First-principles data

r2SCAN+rVV10 predicts that uncharged 180° DW, SnS-type monolayer PbSnSe2, top Sn+Se, bottom Pb+Se (wall initially centred on an upper-metal row, two walls per 10-cell supercell) (remark: not checked against measurements; the wall may be at a saddle, and functionals differ widely) has a domain wall energy (negative if stripe domains are favored) of 15.25 meV/Å, a domain-wall width from the steepest row-to-row gradient of 9.8 Å and a peak polar displacement between the walls normalised to that of the uniformly polarised layer of 0.94.
HSE06 predicts that yttrium incorporated on the hafnium sublattice complexed with phosphorus incorporated on the silicon sublattice (Y_Hf–P_Si) in zircon-type hafnium silicate (energetically preferred configuration in each charge state) (remark: not checked against measurements) has a lowest of the three principal elastic dipole components, charge -2, Fermi level pinned to the VBM (positive = lattice dilation) of 17.4 eV, an elastic dipole tensor, middle principal component, q = -2, E_F at VBM, positive if the defect expands the lattice of 19.5 eV and a largest principal elastic dipole component, q = -2, Fermi level referenced to and set at the VBM (positive sign for lattice dilation) of 28.6 eV.
r2SCAN predicts that a missing oxygen atom complexed with silicon incorporated on the yttrium sublattice (v_O–Si_Y) in C-type yttrium oxide (charge +1, on the Y site with 6 O at 2.25 to 2.33 Å, atom: Si with 3 O at 1.73 to 1.74 Å, part of the defect) has a ground-state Bader charge of Si of 1.79 e.
r2SCAN+rVV10 gives manganese in an interstitial position (Mn_i) in γ-indium monoselenide a QTAIM charge of the Mn atom with the defect in the +2 charge state of 1.22 e, a QTAIM charge of the Mn atom with the defect in the +1 charge state of 1.13 e and a QTAIM charge of the Mn atom with the defect in the 0 charge state of 1.11 e.
rev-vdW-DF2 predicts that the reaction dmap* → CH3N(CH3)CH2C(CH3)O* + H* on Al/Cu-terminated η2-CuAl(001) (axes b < c < a) (dmap: 1-dimethylamino-2-propoxide) has a carbon-hydrogen distance in the activated complex (bond being broken) of 2.02 Å, an abs(ν_imag) at the TS, rigid slab of 436 1/cm, a transition-state net Bader charge of the adsorbate of -1.22 e and a ΔZPE‡ (forward) of -0.21 eV.
PBEsol gives the band of the scissor of AsH2 bonded to Si (one mode per cell) at the reacting site after the step AsH3(g) → AsH2* + H* (at the two atoms of one dimer (bare Si and bare Sn)) on clean Si(001)-(2×1) surface (lateral cell size 2.4 nm²) (remark: not checked against measurements; the product may have lower forms; rough, from few k-points) a sum of the two in-plane components of the infrared intensity per cell of 48 km/mol.
HSE06 on r2SCAN+rVV10 geometries predicts that monoclinic ZrO2 (P21/c) missing 3.12% of its O atoms, with the resulting vacancies uncompensated (sharing the in-plane lattice of the polar phase's (111) film at 0% biaxial strain, in the orientation where its own energy is lowest, Zr32O62 computational cell) (remark: not checked against measurements; the monoclinic phase is strongly distorted) has a calculated energy gap (counting any defect levels) of 1.79 eV.
LAK with a full core hole on r2SCAN geometries gives an O atom (neighbours Ga at 1.89 Å (which has 4 O), Ga at 1.93 Å (4 O), Ga at 1.94 Å (4 O); 2.22 Å from the defect) at an O vacancy (charge +2; the missing O was bonded to 3 Ga; nearest metals Ga at 2.2 Å, Ga at 2.3 Å, Ga at 2.4 Å, Ga at 2.9 Å and Ga at 3.3 Å) in amorphous Ga-Zn-O with Ga:Zn = 5:1 (convolved with a 1 eV broadening function, energies calibrated on the observed peak of ZnO) (remark: not checked against measurements; a learned potential made the glass) a X-ray absorption cross-section σ at O K-edge peak 1 of 2 of 1.52 Mb and a cross section at the 2nd of 2 maxima in the O K-edge NEXAFS of 0.40 Mb.